Simulation summary

r2SCAN+SOC gives the (100) face of lanthanum platinum gold silicide (LaPtAuSi2) (space group P4/nmm) (t_film = 12.9 Å) a DOS within ~0.2 eV of EF of 0.458 states/eV per atom.
HISS predicts that the (10-10) face of calcium gold antimonide (Ca2Au6Sb) (space group P-3m1) (t_film = 22.0 Å) has a DOS within ~0.2 eV of EF of 0.269 states/eV per atom.
DFT-HSE06 predicts that a slab model of the (0001) surface of gold antimonide (Au3Sb2) (thickness of about 8 Å, with substitution of the outermost Au by Pt) has a DOS within ~0.2 eV of EF of 0.499 states/eV per atom.
N12 gives a slab model of the (11-20) surface of lanthanum tantalum silicide (LaTaSi3) (roughly 9 angstroms thick, using the ordered phase's crystallographic axes, outermost silicon atoms replaced by tin) a DOS within ~0.2 eV of EF of 0.593 states/eV per atom.
r2SCAN+D3(BJ) gives the (010) face of rubidium titanium fluoride (Rb2TiF5) (space group Immm) (t_film = 12.6 Å) a DOS within ~0.2 eV of EF of 0.142 states/eV per atom, a DOS spin polarization near EF of 100 % and a highest spin moment of any atom of 0.858 μB.
DFT-r2SCAN predicts that the (100) surface of Cr5NiS8 (space group P-1) (10.1 Å film) (remark: not the ground state) has a DOS within ~0.2 eV of EF of 0.292 states/eV per atom, a DOS spin polarization near EF of -13.21 % and a highest spin moment of any atom of 3.163 μB.
DFT-PBEsol gives the (101) surface of Fe5AlSi4 (space group P4/mmm) (10.8 Å film) a DOS within ~0.2 eV of EF of 0.491 states/eV per atom, a DOS spin polarization near EF of -7.52 % and a highest spin moment of any atom of 2.207 μB.
DFT-HSE06 gives the (001) face of Co-Ni compound CoNi (space group Pnma) (t_film = 9.9 Å) (remark: doubtful) a DOS within ~0.2 eV of EF of 0.242 states/eV per atom and a DOS spin polarization near EF of 10.64 %.